With rev-vdW-DF2//r²SCAN+rVV10, we obtain for the etch step (*Si)(*SiH)2SiF + HF(g) + HF(g) → (*SiH)2SiF2 + *SiH + HF(g) (HF breaking the Si-Si back bond, with a second HF as the proton's relay) on Si(110) with a monolayer of H (one on each outermost Si atom) (supercell cross-section 1.25 nm²) (remark: not checked against measurements) a coadsorption energy E_coads of both reactant molecules (negative = bound) of -0.68 eV, an E(separated products) − E(separated reactants) of -0.89 eV, a reaction energy ΔE_r (free reactants to adsorbed products, desorption excluded) of -1.13 eV and a desorption energy of the gas-phase product of 0.24 eV. Calculations on the reaction CH3NC(CH3)O* → CH3C(O)NCH2* + H* on Ni(111) with harmonic transition-state theory on r²SCAN+rVV10//rev-vdW-DF2 (remark: the same calculation in rev-vdW-DF2 missed its lab check on barriers) yield a log10 of the rate constant of the forward reaction in s⁻¹ at 200 °C of 6.8, a log10 of the rate constant of the forward reaction in s⁻¹ at 300 °C of 7.8, a log10 of the rate constant of the forward reaction in s⁻¹ at 400 °C of 8.4 and a base-10 logarithm of the per-site reverse rate constant in s⁻¹ at 300 °C and unit coverages of 7.0. With r²SCAN+rVV10, we obtain for the reaction Si-H + HCl → Si-Cl + H2 of one molecule with one Si-H bond in a-SiC:H with 42 at.% H (modeled as Si40C44H60) (at one 1.48 Å bond picked as typical, with the attacked Si bonded to H at 1.48, C at 1.92, C at 1.93 and C at 2.03 Å, and the leaving H to 1 Si, in the product) (remark: the glass is a bond-switching model) a distance between the attacked Si and the Cl of the molecule of 2.11 Å. Calculations on tungsten as a solute on the (110) face of cubic Mo in #229 (stepped (5 4 -1) surface without reconstruction, 11.5 Å terraces, steps parallel to [1-11], one first-layer Mo at the bottom of the step replaced by W every 8.1 Å along the step) with DFT (PBEsol) yield a μ(W) of 0.0 Bohr magnetons. Calculations on a Ga atom (neighbours O at 1.87, 1.90 and 1.92 Å; H at 1.53 Å; nearest metal Ga at 2.96 Å; 1.53 Å from the defect) at an O vacancy holding one H (charge -1; as H on metal; the missing O was bonded to 3 Ga; nearest metals Ga at 1.9 Å, Ga at 2.4 Å, Ga at 2.5 Å, Ga at 2.7 Å and Zn at 3.4 Å) in non-crystalline InGaZnO4 formed by cooling at 3 kelvin per picosecond with LAK on r²SCAN geometries (remark: such values missed their lab check; a learned potential made the glass; it may ionize in a larger cell; metals trap two of the electrons, and in HSE06 such forms are almost never as stable as charge +1) yield a C_Q(⁷¹Ga) of -31.1 MHz and an asymmetry parameter η of the electric field gradient tensor of 0.15. Calculations on the reaction Mn(O2CH)(g) + e⁻ → Mn⁺(g) + O2CH(g) + 2e⁻ with PBE0-D3(BJ)//ωB97X-D3(BJ) (remark: not checked against measurements) yield an E_th (thermochemical, 0 K) of 10.98 eV. With HSE06//r²SCAN+rVV10, we obtain for amorphous Al2O3 with 2.7 oxygen atoms per nm² of its clean surface exchanged for chlorine at 2 Cl per O (1.11 nm^2 surface supercell) (remark: a rebuilt layer, which a real surface needn't reach; one patch of a glass that a learned potential made) a vacuum-level shift ΔE_vac from the unmodified surface, with the slab-interior potential as reference of 0.75 eV. With ωB97M-V//ωB97X-D3(BJ), we obtain for the gas-phase dissociation NbO(OMe)2 → Nb(OMe)2 + O (remark: not checked against measurements) a D_0 of 7.13 eV. With PBEsol on r²SCAN+rVV10 geometries, we obtain for Y_Zr–V_O pair at the 180° (010) DW in polar o-phase ZrO2 (Pca2_1) (wall: locally Pbca with tetragonal pattern reversed and polar layers in register, charge: +1, defect positions: (0, 0, 0) and (0.25, -0.25, -0.25) in nonpolar parent cell, site: O (CN 3), wall area per complex: 54 Å²) (remark: not checked against measurements; the defect partly reverses its neighbours; the defect changes its form as the wall passes; uncorrected for its images' field, which can attract the wall) an absolute energy difference between the two domains of 0.138 eV. Calculations on the reaction Si-O + HF → Si-F + H-O of one molecule with one Si-O bond in phosphosilicate glass (PSG) with P:Si = 1:8 (Si32P4O74 model) (scission of a representative 1.61 Å bond, with 4 O around the attacked silicon and 2 Si subtending 162° at the leaving oxygen) with PBE0-D3(BJ) on r²SCAN+rVV10 geometries (remark: the glass is a bond-switching model; a higher saddle may lie on the way) yield a computed E_g (Γ point, TS) of 7.78 eV. With HISS, we obtain for a vacancy of Zr in HfZrO4 in Pc (net spin 1 μB at charge -3 and 0 μB at charge -4, in a metastable form at charge -4) (remark: one charge is never the lowest (negative U); the host also self-traps holes; such values missed their lab check) an E_em for hole capture at q = -4 (vertical, if radiative) of 0.73 eV and a vertical photoionisation energy for hole release from charge state -3 of 4.24 eV. With PBEsol + SOC + Landauer transport, we obtain for Si at the Σ3 (111)[1-10] symmetric tilt grain boundary (coherent twin) in fcc Ir (substituting for Ir, 3.12 solute atoms per nm²) (remark: the same calculation in r2SCAN missed its lab check on pure metals' clean boundaries; may not be converged) an excess specific resistance relative to the clean boundary of 0.276 fΩ m², a RA of 0.414 fΩ m², a mean electron reflection probability of 42.9 % and a ballistic Landauer conductance per unit area of 1.036 ×10¹⁵ S/m². With rev-vdW-DF2, we obtain for the band of the O-H stretch of weakly hydrogen-bonded OH bonded to Si (one mode per cell) at the reacting site before the step O-HfCl3* + H2S → O-HfCl2(SH)* + HCl (earlier: HfCl4 binds at O-H and loses Cl as HCl) on α-cristobalite SiO2(101) surface with 4.9 single silanol groups per nm² (supercell cross-section 1.6 nm²) (remark: such values missed their lab check in r2SCAN+rVV10) a harmonic vibrational frequency of 3487 1/cm. Calculations on the reaction AlH3(NMe3) → AlH2(NMe3)* + H* (AlH3(NMe3) = trihydrido(trimethylamine)aluminium) at a full inhibitor layer of aniline (bound by aniline → C6H6N* + ½ H2; 1.9 per nm²), less one molecule per cell, on clean Ru(0001) surface (simulation cell cross-section 1.57 nm²) with rev-vdW-DF2//r²SCAN+rVV10 (remark: not checked against measurements) yield a TS energy relative to separated reactants of -3.62 eV, an energy barrier with respect to the adsorbed state of 0.10 eV, a ΔE_TS, inhibited minus uninhibited surface, each at its best site of 0.37 eV and a reaction energy from the separated reactants to the adsorbed products of -3.69 eV. With RPBE, we obtain for pseudomorphic Mo/Re(0001) (remark: the same calculation in r2SCAN+rVV10 missed its lab check on wetting) a film growth energy per atom for ML 1 with unstrained bulk metal as the reference (negative sign = wetting) of 0.28 eV, a formation energy per atom of monolayer 2 relative to the unstrained bulk metal of 0.32 eV, a formation energy per atom of monolayer 3 relative to the unstrained bulk metal of 0.36 eV, a change in surface energy on adding the first monolayer, relative to the bulk metal of 0.66 J/m2, a cohesive energy per atom of the first monolayer on the substrate, including film–substrate bonding, vs. free atoms (positive = bound) of 5.38 eV and an energy per atom to bury the first monolayer beneath the top substrate layer of 0.25 eV. Calculations on AlN in the NaCl (B1) structure containing 12.5% zinc and 12.5% titanium on the metal sites (fully relaxed Al36Zn6Ti6N48 supercell, one special quasi-random structure) with DFT-LDA (remark: not checked against measurements) yield an a-axis length of 4.073 Å. With r²SCAN-D4/SMD//B3LYP-D4, we obtain for aqueous-phase Si–N bond breaking by H3PO4 in silicon nitride modeled by the Si(NH2)2(OH)-N(SiH3)2 cluster (associative attack at 1 molar etchant, with 3 more water molecules included explicitly) (remark: this method missed its lab check) a Gibbs free energy of the reactant complex relative to the separated reactants at 25 °C of -10.9 kJ/mol, an activation free energy from the separated reactants to the first transition state (Si–O bond formation) at 25 °C of -3.3 kJ/mol, a G(first intermediate, adduct) − G(separated reactants) at 25 °C of -30.4 kJ/mol, a TS2 free energy referenced to the free reactants (H-transfer step, T = 25 °C) of -3.8 kJ/mol, a ΔG of the second intermediate vs. separated reactants (adduct, 25 °C) of -19.2 kJ/mol and a ΔG(separated reactants → Si-N cleavage TS3) at 25 °C of -14.8 kJ/mol. With PBE0-D3(BJ)//ωB97X-D3(BJ), we obtain for the dissociative attachment of a free electron to RuClBr3 (gas phase, products RuClBr2⁻ and Br) (remark: not checked against measurements) an E_th (thermochemical, 0 K) of -1.60 eV. With RPBE, we obtain for diffusion of the Sc vacancy along the Σ11 (113)[1-10] symmetric tilt grain boundary in L12 Al3Sc (remark: not checked against measurements) an E_m along [1-10] of 2.48 eV, an E_m along [33-2] of 4.05 eV, a migration barrier along the easiest direction, referenced to bulk of -0.75 eV and a migration barrier in the easiest direction minus the bulk's, plus the segregation energy of -1.24 eV. With transition-state theory on optB88-vdW//r²SCAN+rVV10, we obtain for the reaction Ru(PhEt)(Et-chd) → Ru(PhEt)* + Et-chd (Ru(PhEt)(Et-chd) = (1-ethyl-1,4-cyclohexadiene)(ethylbenzene)ruthenium) on hydroxylated monoclinic ZrO2(-111), with 4.5 bridging OH per nm² (1.33 nm² cell, gas at 10 Pa) (remark: r2SCAN+rVV10 missed its lab check on sticking probabilities; a lower path may exist; a structure isn't fully relaxed; with estimated vibrations) a log10(net TOF / s⁻¹) at 150 °C, without competing reactions of -14.1, a log10(net TOF / s⁻¹) at 250 °C, without competing reactions of -11.7, a log10(net TOF / s⁻¹) at 350 °C, without competing reactions of -10.0 and a log10(net TOF / s⁻¹) at 450 °C, without competing reactions of -8.8. Calculations on MnP-type PdGe in Pnma (r2SCAN structure, axes b < a < c) with PBEsol + Boltzmann transport with a constant relaxation time (remark: the same calculation in r2SCAN missed its lab check on Hall coefficients for a constant mean free path; a component's sign depends on the scattering that is assumed) yield an ordinary R_H (B ∥ a, B → 0, 295 K) of -0.417 ×10⁻¹⁰ m³/C, an ordinary R_H (B ∥ b, B → 0, 295 K) of -2.38 ×10⁻¹⁰ m³/C, a low-field ordinary R_H (295 K, H ∥ c) of 0.524 ×10⁻¹⁰ m³/C and an ordinary Hall effect (OHE) coefficient averaged over orientations at 295 K (weak field, negative for electrons) of -0.756 ×10⁻¹⁰ m³/C. Calculations on interstitial Ni in orthorhombic Ni5Al3 in #65 (with b the longer of the a and b axes) with RPBE + dilute-defect thermodynamics (remark: not checked against measurements; a host atom left its site as it relaxed; may not be converged with the cell's size) yield a low-temperature effective formation energy at exact stoichiometry of 3.40 eV. Calculations on polar orthorhombic (Pca21) HfO2 with Zr on 50% of the cation sites, with the dopants filling adjacent cation planes in turn, normal to the polar phase's c axis (stress-free, Hf16Zr16O64 cell) with r2SCAN meta-GGA (remark: not checked against measurements) yield a K_VRH of 214 GPa and an arithmetic mean of the Voigt and Reuss shear moduli of 113 GPa. Calculations on the gas-phase dissociation BCl2(NSi2H6)⁻ → BCl2 + NSi2H6⁻ with ωB97M-V//ωB97X-D3(BJ) (remark: not checked against measurements; the ion is at best metastable) yield a ΔE of dissociation at 0 K of 2.86 eV. Calculations on a Si dangling bond (backed by two Si and one Ge, a model of the Pb1 centre) near the interface of SiO2/Si0.75Ge0.25(001) interface with the Si0.75Ge0.25 strained to Si (1.0 Å into the Si0.75Ge0.25 from interface 1, total charge 0, reaction: Si-H + H2O → Si-OH + H2) with r2SCAN meta-GGA (remark: one path at one site in one model; the products have a lower arrangement; not checked against measurements) yield a reverse energy barrier of 1.48 eV and a reaction energy, ΔE of 0.59 eV. With r2SCAN meta-GGA, we obtain for an O atom (bonded to 4 In; 3.05 Å from the defect) at interstitial H (charge -1; as H on metal; nearest metals In at 1.8 Å, In at 2.1 Å, Zn at 2.6 Å, Ga at 3.1 Å and In at 3.2 Å) in amorphous mixed oxide of indium, gallium and zinc in the atomic proportions 3:1:2 (remark: such values missed their lab check; a learned potential made the glass; usually not the lowest form at this charge) a ¹⁷O QCC (C_Q) of -1.78 MHz and an asymmetry parameter η of the electric field gradient tensor of 0.58. With PBE0-D3(BJ)//ωB97X-D3(BJ), we obtain for the gas-phase dissociative ionization e⁻ + Si3Cl8 → Si(SiCl3)Cl2 + SiCl3⁺ + 2 e⁻ (parent molecule: octachlorotrisilane) (remark: not checked against measurements) an E_th (thermochemical, 0 K) of 11.05 eV. Calculations on the wet-etch step in which aqueous HF2⁻ and NH4⁺ together break the Si-O bond of the SiO2 model Si(OH)2F-OSi(OH)3 (microsolvated by 3 additional H2O, c(preassociated etchant) = 1 mol/L, competing associative path, not the lowest path found) with LC-ωPBE-D3(BJ)/SMD//B3LYP-D4 (remark: this method missed its lab check) yield a Gibbs free energy barrier at 25 °C (largest rise from the reactants or any preceding minimum) of 53.0 kJ/mol. With DFT-LDA, we obtain for anatase TiO2 with 2 Y for Ti and 2 interstitial H in 8 formula units (lowest arrangement found, stress-free, space group P1, the ideal anatase cell's axes a ≤ b, single domain at 0 K and fixed strain) (remark: the same calculation in r2SCAN+rVV10 missed its lab check; the anatase cell is partly reconstructed) an average total (electronic + ionic) dielectric constant of 36.1, a static κ along the a axis of 42.1, an ε_b(0) of 32.6 and a static ε_r along c of 33.6. Calculations on interstitial H in a non-crystalline In-Ga-Zn mixed oxide (In:Ga:Zn = 3:2:1 by moles of metal) (N = 174 atoms, sample 2) with HSE06 (relaxed in HSE06) (remark: a learned potential made the glass; the activation energy is too high, to judge by measurements) yield a long-range migration barrier from the lowest-energy site, charge state +1 of 1.09 eV. With r²SCAN-D4/SMD//B3LYP-D4, we obtain for the cleavage of the Ga–P bond by HBr in water for the GaCl2(H2O)-PH2 cluster model of GaP (microsolvated by 3 additional H2O, c(preassociated etchant) = 1 mol/L, entering ligand first adds to the metal center) (remark: this method missed its lab check; includes the metal's uptake of water; the metal may hold too few waters) a Gibbs free energy of the reactant complex relative to the separated reactants at 25 °C of 10.2 kJ/mol, a G_rel of the first TS (H transfer) at 25 °C, referenced to the free reactants of 26.2 kJ/mol, a Gibbs energy of the first intermediate relative to the separated reactants (with the bond whole and no new group other than water on the metal, 25 °C) of 5.0 kJ/mol, a Gibbs energy at 25 °C of the second transition state, where the gallium–bromine bond forms, referenced to infinitely separated reactants of 15.5 kJ/mol, a relative Gibbs energy ΔG of INT2 (bond uncleaved, incoming non-water group bound to the metal, 25 °C, separated reactants as zero) of -7.4 kJ/mol and a Gibbs free energy of the product complex relative to the separated reactants at 25 °C of -23.5 kJ/mol. With r²SCAN-D4//ωB97X-D3(BJ), we obtain for the reaction CFBr2(g) → CBr2(g) + F(g) (remark: not checked against measurements) a D_0 of 4.41 eV.